Calculated properties

Task: estimate the OFR2 result for InAlS2 [Ima2] (remark: doubtful: it includes the strain energy of another functional's geometry).
Answer: energy relative to the I4/mcm phase 73.31 meV/atom

Task: estimate the LDA result for tetragonal AgPt6Sc [P4/mmm, no. 123] (+1.6% (001) biaxial strain, out-of-plane dimension fixed).
Answer: D(E) averaged from about 0.2 eV below to about 0.2 eV above EF 1.005 states/eV per atom, strain energy 12.75 meV/atom and ⟨σ∥⟩ (tension positive) 8.040 GPa

Task: estimate the PET-MAD-S 1.6 (machine-learned potential) result for Ir3Si [I4/mcm] (-2% biaxial strain in the (110) plane).
Answer: mean atomic volume 13.4 Å3/atom

Q: What does r2SCAN give for monoclinic IrRb4S4 [C2/m, no. 12] (at the lattice parameters of Cs4IrS4)?
A: The bulk modulus is 10 GPa.

Task: estimate the PBEsol result for monoclinic MnYOTe2 [C2/m, no. 12].
Answer: volumetric mass density 6.641 g cm⁻³, mean nearest-neighbor separation 2.412 Å, unit-cell edge length a 11.69 Å, cell length b 3.846 Å, cell parameter along the c axis 9.255 Å and angle between the a and c axes of the conventional cell 94.30 degrees

Task: estimate the PBEsol result for A15 Mo3Si [Pm-3n] (+1.5% biaxial strain in the (001) plane).
Answer: R at 589 nm 56.72 %, optical constant n at 589 nm 4.171, extinction coefficient κ (λ = 589 nm) 3.436, optical constant n at 193 nm 1.658 and extinction coefficient κ (λ = 193 nm) 2.693

Task: estimate the PBEsol result for monoclinic IrHf5 [C2/m, no. 12] (at the lattice parameters of Ta5Ir).
Answer: bulk modulus 223 GPa

Q: What does HSE06 give for tetragonal AlCoNbLi [P42/mmc, no. 131]?
A: The calculated Eg is 0.00 eV.